{"formula": "3-hexyne adsorbed on α-cristobalite SiO2(101) with 4.9 single silanols per nm²", "case": "coverage 0.61 per nm², intact", "xc": "HSE06-D3//r2SCAN+rVV10", "remark": "the same calculation in r2SCAN+rVV10 missed its lab check", "Ead (negative values indicate attraction to the surface) [eV]": -0.77}